Simulation summary

When a bilayer of MoSiGeN4 (N-Ge-N-Mo-N-Si-N from the bottom) on MoSiGeN4 (N-Si-N-Mo-N-Ge-N from the bottom) sliding from AbBcBbA BaAcAaB to AbBcBbA CbBaBbC stacking (sites lettered from the bottom, anions in capitals) is calculated with r2SCAN+rVV10 (remark: not checked against measurements), the lattice constant set equal to that of the freestanding monolayer is 2.942 Å, the absolute vacuum-level offset across a lone MoSiGeN<sub>4</sub> layer on this lattice is 0.527 V, the interlayer binding energy (in AbBcBbA BaAcAaB stacking) is 29.32 meV/Å², the sliding barrier (out of AbBcBbA BaAcAaB stacking) is 39.62 meV per unit cell, the sliding barrier per area (out of AbBcBbA BaAcAaB stacking) is 5.285 meV/Å² and the sliding barrier (out of AbBcBbA CbBaBbC stacking) is 2.25 meV per unit cell.
When an antiparallel bilayer of CdI2-type ZnBr2 on ZrSe2 sliding from AbC AcB to AbC BaC stacking (sites lettered from the bottom, anions in capitals, strained to a common lattice) is calculated with optB86b-vdW (remark: not checked against measurements), the lattice parameter is 3.751 Å, the change in the electrostatic potential discontinuity, top-side minus bottom-side vacuum is -81.2 mV and the switchable 2D sheet polarization (half the size of the change in dipole per area normal to the plane) is 0.360 pC/m.
When a CuInP2S6-type monolayer of CuLaP2S6 (relaxed from a polar start, dipole pointing down) is calculated with r²SCAN (remark: not checked against measurements; another form is lower than the polar one), the lattice parameter is 6.323 Å, the separation of the two outermost atomic planes is 3.39 Å, the 2D polarization P<sub>z</sub> (+z upward, normal to the layers) is 0.190 pC/m and the step in the planar-averaged electrostatic potential, upper vacuum minus lower is 0.022 V.
When an antiparallel bilayer of Bi2Te3 sliding from AbCaB CbAcB to AbCaB AcBaC stacking (sites lettered from the bottom, anions in capitals) is calculated with r2SCAN+rVV10, the lattice constant set equal to that of the freestanding monolayer is 4.370 Å.
We ran optB86b-vdW on the AbC AbC → AbC BcA sliding path of parallel bilayer MgI<sub>2</sub> (sites lettered from the bottom, anions in capitals) (remark: not checked against measurements) and found that its lattice constant set equal to that of the freestanding monolayer is 4.146 Å.
We ran r2SCAN+rVV10 on a bilayer of SnSSe (S-Sn-Se from the bottom) on GaSe sliding from AbbA BcA to AbbA CaB stacking (sites lettered from the bottom, anions in capitals, strained to a common lattice) (remark: not checked against measurements) and found that its lattice parameter is 3.744 Å, its in-plane biaxial strain of the GaSe layer is -0.19 %, its biaxial strain in the SnSSe layer (S-Sn-Se from the bottom) is 0.21 %, its absolute vacuum-level offset across a lone SnSSe layer on this lattice is 0.302 V, its change in the electrostatic potential discontinuity, top-side minus bottom-side vacuum is 67.7 mV and its switchable 2D sheet polarization (half the size of the change in dipole per area normal to the plane) is 0.300 pC/m.
We ran r2SCAN+rVV10 on Al<sub>2</sub>O<sub>3</sub> (monolayer, structure type α-In<sub>2</sub>Se<sub>3</sub>) (relaxed from a polar start, fourfold metal below and sixfold above) (remark: another form is lower than the polar one) and found that its lattice parameter is 2.916 Å.
We ran rev-vdW-DF2 on a bilayer of GaSe-type GaInSe2 (Se-In-Ga-Se from the bottom) on ZrSe2 sliding from AbC AbbA to AbC BccB stacking (sites lettered from the bottom, anions in capitals, strained to a common lattice) (remark: not checked against measurements) and found that its lattice parameter is 3.834 Å, its change in the electrostatic potential discontinuity, top-side minus bottom-side vacuum is -49.4 mV and its switchable 2D sheet polarization (half the size of the change in dipole per area normal to the plane) is 0.219 pC/m.
When an α-In2Se3-type monolayer of GaInTe3 (Te-Ga-Te-In-Te from the bottom) (relaxed from a polar start, fourfold metal below and sixfold above) is calculated with r2SCAN+rVV10, the lattice parameter is 4.225 Å.
When a 0°-aligned GaS bilayer with one layer shifting laterally from AbbA BccB to AbbA CaaC registry (under a vertical pressure of 4 GPa, sites lettered from the bottom, anions in capitals) is calculated with r2SCAN+rVV10 (remark: not checked against measurements), the lattice constant set equal to that of the freestanding monolayer is 3.576 Å, the change in the electrostatic potential discontinuity, top-side minus bottom-side vacuum is 56.7 mV, the switchable 2D sheet polarization (half the size of the change in dipole per area normal to the plane) is 0.251 pC/m, the interlayer slip barrier is 41.89 meV per unit cell, the area-normalised energy barrier to interlayer sliding is 3.782 meV/Å^2 and the 2D elastic stiffness constant C<sub>11</sub> of the monolayer is 97.3 N/m.
We ran rev-vdW-DF2 on the bilayer of WSSe (S-W-Se from the bottom) over WSSe (Se-W-S from the bottom) along the sliding path from AbA BcB to AbA CaC (under a vertical pressure of 1 GPa, sites lettered from the bottom, anions in capitals) (remark: not checked against measurements) and found that its lattice constant set equal to that of the freestanding monolayer is 3.234 Å, its change in the electrostatic potential discontinuity, top-side minus bottom-side vacuum is 179.6 mV, its switchable 2D sheet polarization (half the size of the change in dipole per area normal to the plane) is 0.795 pC/m, its 2D elastic stiffness constant C<sub>11</sub> of the monolayer is 137.3 N/m and its 2D elastic stiffness constant C<sub>12</sub> of the monolayer is 26.4 N/m.